Ba6MoWO12 (No. 148) was studied in SCAN (remark: doubtful: it includes the strain energy of another functional's geometry), where its energy relative to the composition-weighted average of Ba3MoO6 and Ba3WO6 in their R-3 forms equals 0.775 meV/atom.